First-principles data

Formula & Space group & Case & Method & Computed band gap [eV] & measured \\
\hline
K$_{2}$TaNbO$_{6}$ & Pmm2, #25 & (2+2) SL & HSE06@PBE & 3.90 & KTa0.5Nb0.5O3 (alloy): band gap 3.6 eV \\
MgZnO2 & P3m1 & 1 + 1 superlattice & rSCAN & 2.22 & Mg0.5Zn0.5O (alloy): band gap 4.5 eV (film, metastable solid solution) \\
In2Al2SbAsP2 & Pmm2 & 2 + 2 superlattice & TPSS & 0.46 & - \\
NiPd & P$\bar{6}$m2, #187 & (1+1) SL & PBEsol & 0.00 & - \\